We ran HSE on KTaSiO$_{5}$ [No. 15] and found that its calculated band-gap energy is 5.12 eV.

When ScSiTe3 [P-1] is calculated with HSE, the calculated band-gap energy is 1.53 eV.

When orthorhombic cesium lead chloride [No. 62] is calculated with HSE, the calculated band-gap energy is 3.13 eV.

We ran r²SCAN on Mg$_{11}$As$_{4}$Se$_{5}$ [No. 12] and found that its calculated band-gap energy is 2.05 eV.

When Na$_{2}$MgSnSe$_{4}$ [No. 121] is calculated with HSE, the calculated band-gap energy is 2.53 eV.

When Cd$_{4}$Ta$_{2}$O$_{9}$ [No. 9] is calculated with r²SCAN, the calculated band-gap energy is 2.86 eV.

When Hf$_{2}$TiO$_{6}$ [No. 19] is calculated with HSE, the calculated band-gap energy is 5.13 eV.

When Sb$_{4}$Te$_{3}$Se$_{6}$ [No. 164] is calculated with HSE, the calculated band-gap energy is 0.56 eV.

When Ag$_{2}$CdGeTe$_{2}$Se$_{2}$ [No. 5] is calculated with r²SCANh, the calculated band-gap energy is 0.77 eV.

When Zn$_{2}$AuAlSe$_{4}$ [No. 121] is calculated with r²SCAN, the calculated band-gap energy is 1.17 eV.

We ran HSE on Li2ThO3 [Cmmm] and found that its calculated band-gap energy is 4.99 eV.

When Ti$_{5}$Nb$_{4}$Pt$_{6}$B$_{18}$ [No. 187] is calculated with r²SCAN, the calculated band-gap energy is 0.00 eV.

We ran HSE on orthorhombic SiAs2 [Pbam] and found that its calculated band-gap energy is 1.74 eV.

When Al3BN4 [Pmn21] is calculated with DD-RSH-CAM, the calculated band-gap energy is 6.71 eV.

When Cu$_{2}$MgHfO$_{4}$ [No. 10] is calculated with HSE, the calculated band-gap energy is 3.40 eV.

We ran HSE on ZrCl4 [P21212] and found that its calculated band-gap energy is 4.43 eV.

When Ca16Bi12Sc15NbS20 [R3m] is calculated with HSE, the calculated band-gap energy is 0.00 eV.

When Ru2TaIn [Fm-3m] is calculated with QSGW, the calculated band-gap energy is 0.00 eV.

When Cs3CoFeWN4 [P-1] is calculated with HSE, the calculated band-gap energy is 2.04 eV.

We ran r²SCAN on half-Heusler TiIrAs and found that its calculated band-gap energy is 1.13 eV.

When Zn$_{2}$(CO$_{3}$)(OH)$_{2}$ [No. 14] (start: r²SCAN) is calculated with GW (G0W0@r²SCAN), the calculated band-gap energy is 6.54 eV.

When ScTiTaOs4Al [P4/mmm] is calculated with GGA-PBEsol, the calculated band-gap energy is 0.00 eV.

We ran HSE on CuGaSi$_{2}$O$_{6}$ [No. 15] and found that its calculated band-gap energy is 3.78 eV.

We ran r²SCAN+rVV10 on KLaCo$_{3}$Ge$_{3}$ [No. 129] and found that its calculated band-gap energy is 0.00 eV.

When Cd$_{2}$AlSbO$_{6}$ [No. 14] is calculated with HSE, the calculated band-gap energy is 3.37 eV.

We ran HSE on antimony triazide [No. 148] and found that its calculated band-gap energy is 3.64 eV.

When Co$_{4}$Zn$_{3}$Ga$_{7}$ [No. 194] is calculated with HSE, the calculated band-gap energy is 0.00 eV.

In experiments on Ga2S3 (Cc), the band gap is 3.4 eV. When gallium(III) sulfide [No. 162] is calculated with rev-vdW-DF2, the calculated band-gap energy is 1.08 eV.

We ran r²SCAN on Ca12Si3O16(OH)4 [P21212] and found that its calculated band-gap energy is 4.75 eV.

When PbTiSnO6 [P-1] is calculated with HSE, the calculated band-gap energy is 3.08 eV.

When CaCd$_{2}$ZnS$_{4}$ [No. 7] is calculated with HSE, the calculated band-gap energy is 2.98 eV.

We ran HSE on BiMgTaO$_{6}$ [No. 113] and found that its calculated band-gap energy is 1.80 eV.